We ran SevenNet-l3i5+D3(BJ) (machine-learned potential) on a 2D sheet of SSeZr (biaxially strained in plane by +2%) and found that its energy relative to the unstrained cell is 7.608 meV/atom and its mean in-plane stress, positive in tension is 1.477 N/m.

When B₆Sr (Pm3̄m) (lattice parameters set to LaB₆ values) is calculated with r2SCAN, the lowest optical phonon at the zone centre (negative if imaginary) is 181.0 cm⁻¹.

When Ga2TeSe (P-3m1) (P-3m1 order with 15% unlike pairs) is calculated with PBE+D3(BJ), the energy relative to the P-6m2 order with 30% unlike pairs is -0.278 meV/atom.

When SSn (Pnma) is calculated with HSE06@PBE, the theoretical band gap is 0.97 eV. Experimentally, it has a band gap of 1.09 eV (orthorhombic, 300 K, direct).